yttrium oxytungstate (Y2WO6) (space group P2_12_12_1), holes in the valence band; HSE06 hybrid DFT (remark: The holes are so heavy that they may hop rather than move in bands, which the calculation assumes); Seebeck coefficient α for a doping density of 1e+18/cm³ at 900 K: 820 μV K⁻¹; Seebeck coefficient α for a doping density of 1e+19/cm³ at 900 K: 622 μV K⁻¹; Seebeck coefficient α for a doping density of 1e+20/cm³ at 900 K: 424 μV K⁻¹; Seebeck coefficient α for a doping density of 1e+21/cm³ at 900 K: 230 μV K⁻¹
hafnium(IV) sulfide (HfS2) (space group P6_3/mmc); r²SCAN + SOC (remark: The undoped crystal's own electrons and holes change the coefficient by 10 μV/K or more up to 10¹⁸ per cm³ at 900 K, and the second set's often at heavier doping and lower temperature too. Those values hang on the gap, and on giving electrons and holes the same relaxation time. r2SCAN usually makes a gap too narrow. HSE06 gives these bands a gap of 1.82 eV); undoped Seebeck coefficient at 600 K: -153 μV K⁻¹
monostrontium ruthenate (SrRuO3) (space group R-3c); GGA-PBEsol; ρ (I ∥ a) at room temperature: 53 μΩ·cm; resistivity parallel to c at room temperature: 57 μΩ·cm [measured: SrRuO3 (GdFeO3-type orthorhombic perovskite, Pnma): resistivity = 200 μΩ cm (single crystal, 300 K, approximate); SrRuO3 (orthorhombic perovskite, Pnma): resistivity = 400 μΩ cm (approximate)]
Ba5Si2Sb (space group I4/mcm); r2SCAN meta-GGA; plasma frequency ωp: 0.23 eV; rms band velocity at the Fermi level: 2.46 ×10⁵ m/s; plasma frequency along the direction where it is lowest: 0.16 eV; maximum plasma frequency: 0.26 eV
Cs6AuCl5 (cesium gold chloride) (space group C2/m); r²SCAN+rVV10; principal component of the electric field gradient at the gold site: -0.193 ×10²¹ V/m²; electric field gradient asymmetry η at the gold nucleus: 0.10; magnitude of e²qQ/h at the Au site: 2.56 MHz; highest NQR transition frequency for Au: 1.28 MHz
Ti3PdPt2ZnIn2 (space group Amm2); r2SCAN meta-GGA; electric field gradient asymmetry η at the palladium nucleus: 0.49; principal component of the electric field gradient at the platinum site: 20.2 ×10²¹ V/m²; electric field gradient asymmetry η at the platinum nucleus: 0.39
CrFe2Ni intermetallic (space group I4/mmm); r²SCAN + SOC; magnetocrystalline anisotropy constant: 0.66 MJ/m³; anisotropy energy E_ani: 0.065 meV per magnetic atom; magnetocrystalline anisotropy field μ₀H_A: 2.6 T; magnetic hardness parameter: 1.44; theoretical maximum energy product: 79 kJ/m³
NdCu3Fe4O12 (space group Im-3), at 600 K; r²SCAN+U; median mean free path of heat-carrying phonons: 41 nm; median velocity of the phonons responsible for heat conduction: 3.8 km s⁻¹; median heat-carrier lifetime: 11 ps
EuZn2Si2 (space group I4/mmm); r²SCAN+U; Weiss constant θ: 11 K
NdIrSi (neodymium iridium silicide) (space group P2_13); r2SCAN meta-GGA; principal component of the electric field gradient at the iridium site: 32.5 ×10²¹ V/m²; electric field gradient asymmetry η at the iridium nucleus: 0.00; magnitude of e²qQ/h at the Ir site: 642 MHz; highest NQR transition frequency for Ir: 321 MHz
Ruddlesden-Popper barium orthoplumbate, holes in the valence band; HSE06 + SOC; Seebeck coefficient α for a doping density of 1e+18/cm³ at 600 K: 811 μV K⁻¹; Seebeck coefficient α for a doping density of 1e+19/cm³ at 600 K: 613 μV K⁻¹; Seebeck coefficient α for a doping density of 1e+20/cm³ at 600 K: 414 μV K⁻¹; Seebeck coefficient α for a doping density of 1e+21/cm³ at 600 K: 215 μV K⁻¹
Ca3Au2Sb2 (space group C2/m), 197Au Mössbauer spectrum; r²SCAN+rVV10; ΔEQ(Au): 3.38 mm/s; principal component of the electric field gradient at the gold site: 31.3 ×10²¹ V/m²; electric field gradient asymmetry η at the gold nucleus: 0.32
Ti6CrRu5 intermetallic (space group Immm); r²SCAN + SOC; magnetocrystalline anisotropy constant: 0.036 MJ/m³; anisotropy energy E_ani: 0.039 meV per magnetic atom
LuBiO4 (lutetium bismuth oxide) (space group P2/c), holes in the valence band; HSE06 + SOC; peak thermoelectric power factor per relaxation time at room temperature: 12 ×10¹⁰ W/(m K² s); peak thermoelectric power factor per relaxation time at 600 K: 31 ×10¹⁰ W/(m K² s); peak thermoelectric power factor per relaxation time at 900 K: 43 ×10¹⁰ W/(m K² s)
Au2VBr6 (gold vanadium bromide) (space group C2/c), 197Au Mössbauer spectroscopy; r²SCAN+rVV10; ΔEQ(Au): -3.11 mm/s; principal component of the electric field gradient at the gold site: -28.9 ×10²¹ V/m²; electric field gradient asymmetry η at the gold nucleus: 0.29
Fe6GaSi (iron gallium silicide) (space group P4/mmm), neutral Ga vacancy defect, μ_Ga at the Ga-rich limit; r2SCAN meta-GGA (remark: ends as Fe on Ga's site, 4.5 Å from a vacancy of Fe); change in total magnetization: 1.3 μB
LaRh2PtB (space group P4/mmm); r2SCAN meta-GGA; principal component of the electric field gradient at the platinum site: -23.2 ×10²¹ V/m²; electric field gradient asymmetry η at the platinum nucleus: 0.00; principal component of the electric field gradient at the boron site: -0.10 ×10²¹ V/m²; magnitude of e²qQ/h at the B site: 0.095 MHz; highest NQR transition frequency for B: 0.048 MHz
NpAuGa intermetallic (space group P6_3/mmc), 197Au Mössbauer spectroscopy; r2SCAN meta-GGA; ΔEQ(Au): 3.50 mm/s; principal component of the electric field gradient at the gold site: 33.0 ×10²¹ V/m²; electric field gradient asymmetry η at the gold nucleus: 0.04
SrTiO3(100)/PbSe(100) heterojunction; r²SCAN+rVV10 with HSE06 band edges (remark: this method missed its lab check); CBO (SrTiO3 − PbSe): 0.49 eV
Y2Ir3PtAl4 intermetallic (space group P-4m2); r2SCAN meta-GGA; principal component of the electric field gradient at the platinum site: 24.1 ×10²¹ V/m²; electric field gradient asymmetry η at the platinum nucleus: 0.00
Ag3OsI2Br6 (space group C2/m); r²SCAN+rVV10; principal component of the electric field gradient at the osmium site: -11.4 ×10²¹ V/m²; electric field gradient asymmetry η at the osmium nucleus: 0.08; magnitude of e²qQ/h at the Os site: 237 MHz; highest NQR transition frequency for Os: 118 MHz
CaOsF6 (calcium osmium fluoride) (space group R-3); r2SCAN meta-GGA; magnitude of e²qQ/h at the Os site: 920 MHz; highest NQR transition frequency for Os: 466 MHz
strontium nitride fluoride (Sr2NF) (space group Fd-3m), F vacancy defect, at the allowed chemical potentials that minimize its formation energy; r²SCAN with HSE06 band edges; ΔEf(q = +1) with the Fermi energy at the VBM: -0.77 eV; ΔEf(q = 0) with the Fermi energy at the VBM: 0.22 eV
BxGa1−xN (x = 0.946) (space group P6_3/mmc), randomly mixed alloy; r²SCAN+rVV10 (remark: The cell didn't keep the structure that is given, since its layers have bonded to each other (one Ga-N contact between them has closed from 3.33 to 2.06 Å), so its values are those of a distorted form); average B–N bond length: 1.45 Å; average Ga–N bond length: 1.79 Å